Computed values

According to r²SCAN, NaVO3 (sodium metavanadate) (Ama2) has a formation energy of -2.4 eV atom⁻¹. As measured, NaVO3 (C2/c) has a formation enthalpy of -1147.7 kJ/mol (298 K).
At the PBE level, CuScTe2 (copper scandium telluride) (P6_3mc) shows a formation energy of -0.8 eV atom⁻¹.
According to r²SCAN+rVV10, NbCl4 (niobium tetrachloride) (C2/m) has a formation energy of -1.6 eV atom⁻¹. In experiments on it, the formation enthalpy is -695 kJ/mol (298 K).
According to HSE06, clinopyroxene CaZnGe2O6 has a formation energy of -2.0 eV atom⁻¹.
At the r²SCAN level, intermetallic LuHg2 (P6/mmm) shows a formation energy of -0.4 eV atom⁻¹.
At the BEEF-vdW level, Cs2Ta3TcO12 (cesium tantalum technetium oxide) (R3m) shows a formation energy of -2.4 eV atom⁻¹.
At the HSE06 level, NaLaPdO3 (sodium lanthanum palladium oxide) (C2/m) shows a formation energy of -2.0 eV atom⁻¹.
According to r²SCAN+rVV10, TaMoSe4 (tantalum molybdenum selenide) (R3m) has a formation energy of -0.8 eV atom⁻¹.
At the r²SCAN level, Mo1 S2 Se2 Ta1 (P-6m2) shows a formation energy of -1.0 eV atom⁻¹.
At the HSE06 level, wadeite-type K2TiSi3O9 shows a formation energy of -2.8 eV atom⁻¹. Experiment gives it a formation enthalpy of -4395.1 kJ/mol, or -3.0368 eV/atom (wadeite, 298 K, drop-solution calorimetry).
At the r²SCAN level, intermetallic KPt2 (Fd-3m) shows a formation energy of -0.3 eV atom⁻¹.
At the r²SCAN+D4 level, Cl2 Lu2 Si1 (R-3m) shows a formation energy of -1.7 eV atom⁻¹.
At the PBEsol level, (H3O)LiSO4 (R3) shows a formation energy of -1.5 eV atom⁻¹.
According to PBE, Ti2SiAs3 (P-4m2) has a formation energy of -0.6 eV atom⁻¹.
At the r²SCAN level, H1 La1 Sc1 Si1 (I4/mmm) shows a formation energy of -0.7 eV atom⁻¹.
At the r²SCAN+rVV10 level, Cl2 O4 Zn5 (P-4m2) shows a formation energy of -1.6 eV atom⁻¹.